| compound | symmetry | case | method | mean in-plane tensile surface stress [N/m] |
|---|---|---|---|---|
| Bi2O2S | Pnnm | (110) slab, top layer Bi, then O | r2SCAN | 0.6 |
| ZrMnRh2 | P4/mmm | (111) slab, top layer ZrMnRh2, then ZrMnRh2 | r2SCAN | 2.1 |
| PtIn | C2/m | (51-1) slab, top layer PtIn2, then Pt | r2SCAN | 1.7 |
| TiGeSb | P4/nmm | (100) slab, top layer TiGeSb, then TiGeSb | r2SCAN | 1.3 |
| ThReB4 | Cmmm | (010) surface, ending in Th over 2 B | r2SCAN | 5.3 |
| Ba4InIrO8 | Cmmm | (010) slab, top layer O, then Ba2O | r2SCAN | 1.3 |
| A15 Mo3Sn | Pm-3n | (110) surface, ending in half a plane of Sn over Mo | r2SCAN | 4.7 |
| tetragonal CsHF2 | - | (100) slab, top layer F, then CsH | r2SCAN | 0.0 |
| Hf3Ga2Sb | Pbcm | (110) slab, top layer Sb, then Hf | r2SCAN | 1.9 |
| Ni3Cu | C2/m | (20-1) slab, top layer half a layer of Cu, then Ni | r2SCAN | 2.2 |
| ZrCu2Zn | Fm-3m | (111) surface, ending in half a plane of Zn over Cu | r2SCAN | 0.4 |
| Sr4AlNbO8 | P21/c | (100) slab, top layer Sr, then O | r2SCAN | 0.4 |
| NiIr | C2/m | (111) slab, top layer NiIr, then NiIr | r2SCAN | 3.8 |
| MgZn2O3 | Cc | (010) slab, top layer MgZnO2, then Zn2O2 | r2SCAN | -0.6 |
| TiMo5Si2 | P-4m2 | (110) slab, top layer half a layer of Si, then 2 Mo | r2SCAN | 2.5 |
| NbCrP | Pnma | (100) surface, ending in P over Cr | r2SCAN | 2.6 |